First-principles data

crystal, theory, result
"LiI(110) (Fm3̄m)/CuInTe₂(110) (I4̄2d), lattice match 2", r2SCAN+rVV10 with HSE06 band edges, valence band offset Ev(film) − Ev(substrate) -1.71 eV; conduction band offset Ec(film) − Ec(substrate) 2.43 eV
"PbHfₓGe₁₋ₓO₃ (x = 0.25)–NaSbO₃ heterointerface, strained to LaAl₀.₅Ga₀.₅O₃ (001)", a dielectric-dependent hybrid+SOC, valence band offset Ev(first layer) − Ev(second layer) 1.80 eV; calculated bandgap of the first layer 3.12 eV; calculated bandgap of the second layer 3.76 eV
film of Sr₃P₄(010) (Fdd2) on CdSe(101̄0) (P6₃mc), r2SCAN+rVV10, ideal work of separation 0.903 J/m²; shortest distance across the interface 2.51 Å; interface dipole barrier -1.26 eV
Zr on Si(001), DFT-r2SCAN, interface energy E_int -3.03 J/m²
film of CsF(100) (Fm3̄m) on CdTe(100) (F4̄3m), r2SCAN+rVV10, ideal work of separation 0.340 J/m²; shortest distance across the interface 2.26 Å; interface dipole barrier -2.24 eV
SnS₂(0001) (P3̄m1)/Ag₂SiS₃(101̄) (P2₁/c), r2SCAN+rVV10 with HSE06 band edges, valence band offset Ev(film) − Ev(substrate) -1.02 eV; conduction band offset Ec(film) − Ec(substrate) -1.24 eV
film of Li₂O(111) (Fm3̄m) on Ba₃P₂O₈(0001) (R3̄m), r2SCAN+rVV10, ideal work of separation 0.528 J/m²; shortest distance across the interface 2.16 Å; interface dipole barrier 0.916 eV
film of SnS₂(0001) (P3̄m1) on CuSbS₂(001) (Pnma), r2SCAN+rVV10, ideal work of separation 0.406 J/m²; shortest distance across the interface 2.33 Å; interface dipole barrier 0.126 eV